Simulation summary

LAK on r2SCAN geometries run on amorphous In-Ga-Zn oxide (In:Ga:Zn = 2:1:2), Zn atom (bonded to 4 O; 2.39 Å from the defect) at interstitial H (charge +1; as a hydroxyl; nearest metals Zn at 2.4 Å, Zn at 2.4 Å, In at 2.5 Å, In at 2.6 Å and Ga at 2.7 Å) (remark: such values missed their lab check; a learned potential made the glass) finished: ⁶⁷Zn NQCC (C_Q) = -17.0 MHz